optB88-vdW on rev-vdW-DF2 geometries run on clean W(110) single-crystal surface, ordered monolayer of the carboxylic acid C8H8O2 (R-COOH → RCOO* + ½ H2, R = benzyl), surface density 4.72 molecules per nm², 2 in each cell (remark: not checked against measurements; noisy by about 0.05 eV) finished: work function of the bare surface = 5.06 eV
PBEsol on HSE06 geometries run on monoclinic HfO₂, O-site N paired with Hf-site Mg, charge 0, spin 1/2, on the O site with 3 Hf at a mean 2.08 Å, about C1 symmetry, nucleus: Hf with 6 O at 2.04 to 2.27 Å and 1 N at 2.24 Å, 2.24 Å from the atom with the most spin finished: net unpaired spin inside the atomic Voronoi polyhedron = 0.001 electrons
ωB97M-V/SMD//B3LYP-D4 run on third transition state in the aqueous cleavage of the Si-O bond of SiF3-OAl(OH)2(H2O) (a cluster model of a silicate of Al) by OH⁻, 3 further explicit waters, etchant at 1 mol/L, associative path; at this point: H transfer finished: Wiberg bond order between the central Si and the leaving O = 0.63, IAO charge on the central Si atom = 2.00 e, leaving-oxygen IAO charge = -0.96 e
ωB97M-V/SMD//B3LYP-D4 with 12 explicit outer waters run on [Fe(H₃SiO₄)(H₂O)₅]⁺(aq) = [Fe(H₃SiO₄)(OH)(H₂O)₄](aq) + H⁺(aq), ligand, in any protonation state: silicate (remark: this method missed its lab check; the method's mean absolute error on like measurements is 1.6 log units) finished: −log K_a at 25 °C = 9.5, Δ_rG° at 25 °C = 54.4 kJ/mol
CCSD(T) with measured sublimation enthalpies run on reaction Ir(C2H4)2(acac)(g) + N2H4(g) → Ir(s) + 5/2 C2H4(g) + 2 HCN(g) + 2 CO(g) + 7/2 H2(g), acac: acetylacetonate finished: enthalpy of reaction at 298 K = 3.34 eV
ωB97X-D3(BJ) run on gas-phase abstraction reaction of SiCl(CH₃)₃ with GeH₃ to give Si(CH₃)₃ and GeH₃Cl finished: interatomic distance R(Ge-Cl) of the newly created bond in the second product = 2.15 angstrom, MBO(Ge–Cl) for the new bond in the second product = 1.01, q(Ge) (Hirshfeld, second product) = 0.33 e
r2SCAN-D4/SMD//B3LYP-D4 run on aqueous oxidation of the Si-Si bond of Si(OH)-Si at a corner of a ten-atom cage cut from silicon and capped with H, as on a (111) face (a cluster model of silicon) by H2SO5, 3 more explicit waters, c(etchant) = 1 mol/L, etchant preassembled, oxidation in multiple steps (remark: this method missed its lab check) finished: activation free energy at 25 °C (largest rise from the reactants or any earlier minimum) = 72.2 kJ/mol, log10(k_Eyring/s⁻¹) per bond at 25 °C with 1 mol/L pre-associated etchant = 0.1
r2SCAN run on amorphous phase of In-Ga-Zn-O with 5:1:3 cation stoichiometry, O atom (bonded to 2 In and 2 Zn; 3.81 Å from the defect) at an O vacancy (charge +2; the missing O was bonded to 2 In and 2 Zn; nearest metals Zn at 1.8 Å, Zn at 2.0 Å, In at 2.4 Å, In at 2.4 Å and Ga at 3.1 Å) (remark: not checked against measurements; a learned potential made the glass; includes a lasting rearrangement of the glass; without the cell's charged background, about 0.2 eV higher per unit of positive charge; with the core hole its sign may differ) finished: initial-state O 1s core-level binding energy shift relative to the O average in the defect-free film = -0.23 eV, O 1s binding energy shift in the initial-state approximation, relative to the same atom without the defect = -0.06 eV
r2SCAN run on NbC [Fm3̄m], La diffusion via vacancies, occupying the Nb lattice site, associated with a missing Nb atom (remark: not checked against measurements; an upper bound; activation energies built on it missed their lab check) finished: 3D migration barrier = 4.17 eV, peak energy of the highest impurity–vacancy exchange step, measured from the most strongly bound impurity–vacancy pair = 3.10 eV
r2SCAN on r2SCAN+rVV10 geometries run on uncovered (110) face of molybdenum, surface Mo atom (bonded to 10 Mo, and to O of the adsorbate; 0.2 Å above the adsorbate-free surface's top heavy atom; one of 3 alike) beside intact adsorbed Hf(OtBu)4, adsorption density 0.65 nm⁻² finished: ground-state partial charge on Mo from Bader analysis = 0.28 e, atoms-in-molecules (AIM) charge on Mo with the core vacancy present and its charge counted = -0.17 e, initial-state ΔBE(Mo 3d5/2) range across like atoms (max − min) = 0.12 eV
r2SCAN ΔSCF run on amorphous In-Ga-Zn oxide (In:Ga:Zn = 3:2:1), Ga atom (with a share of the trapped electrons; neighbours O at 1.84, 1.91 and 1.96 Å; nearest metal Ga at 2.54 Å; 3.81 Å from the defect) at an O vacancy holding one H (charge -1; as H on metal; the missing O was bonded to 2 In and 2 Ga; nearest metals Ga at 1.7 Å, Ga at 1.9 Å, In at 2.9 Å, In at 3.4 Å and In at 3.4 Å) (remark: not checked against measurements; a learned potential made the glass; it may ionize in a larger cell; metals trap two of the electrons, and in HSE06 such forms are almost never as stable as charge +1; includes a lasting rearrangement of the glass; without the cell's charged background, about 0.2 eV higher per unit of positive charge) finished: gallium 2p core-level binding energy minus its mean value in the film without defects = -0.45 eV
PBEsol on HSE06 geometries run on rutile SnO2 [P42/mnm], Ir on Sn's site, charge +2, spin 1/2, about D2h symmetry, nucleus: O with 1 Ir at 1.95 Å and 2 Sn at 2.11 to 2.16 Å, 1.95 Å from the atom with the most spin, mean of 4 alike finished: ¹⁷O isotropic hyperfine coupling constant = -3.60 MHz, A_dip(¹⁷O) (A∥ = A_iso + 2A_dip) = -13.8 MHz, ¹⁷O quadrupole coupling constant = -4.52 MHz, net unpaired spin inside the atomic Voronoi polyhedron = 0.089 electrons